Simulation summary

| formula | space group | system | method | remark | result |
|---|---|---|---|---|---|
| wolframite-type ScTaO4 | P2/c | Bi substituting for Ta, 1 in 4 | r2SCAN+D3(BJ)-ATM | - | substitutional energy 8.11 eV |
| Sc3PdNi2 intermetallic | P4/mmm, No. 123 | (110) surface, 8.9 Å film | r²SCAN | - | near-Fermi-level density of states (DOS, window half-width ≈ 0.2 eV) 0.613 states/eV per atom |
| tin mercury sulfide SnHg3S4 | I-42m, No. 121 | (100) surface, 12.0 Å film | HSE06 | - | EA 4.02 eV |
| calcium platinum silicide CaPtSi | Pnma, No. 62 | (010) surface, 8.7 Å film | r²SCAN | - | theoretical energy band gap 0.00 eV |
| GaIn4As4Sb (010) surface | Cm, No. 8 | 6.5 Å film | HISS | - | EA 4.35 eV |
| Sc2AgGa2 intermetallic | P4/mbm, No. 127 | - | MACE-MPA-0 (machine-learned potential) | - | volume 19.4 Å^3/atom |
| Sc3TeSe (010) surface | P21/m, No. 11 | 7.8 Å film | rev-vdW-DF2 | - | near-Fermi-level density of states (DOS, window half-width ≈ 0.2 eV) 1.217 states/eV per atom |
| rubidium thallium iodide RbTlI2 | R-3m, No. 166 | - | mTASK | - | CBM effective mass 0.67 m₀ |
| Sc3BiS6 | P21/m | - | r2SCAN+rVV10 | - | theoretical energy band gap 1.81 eV |
| PtPdNi2 intermetallic | R3m, No. 160 | (11-20) surface, 6.7 Å film | HSE06 | doubtful: it includes the strain energy of another functional's geometry | surface energy 1.73 J/m^2 |
| Mg2Hg4S2TeSe3 | P1 | - | PET-OMat-S+D3(BJ) (machine-learned potential) | - | compression modulus 48 GPa |
| hafnium aluminum phosphide Hf3AlP | Cmcm, No. 63 | - | MACE-MPA-0 (machine-learned potential) | - | heat of formation -0.66 eV per atom |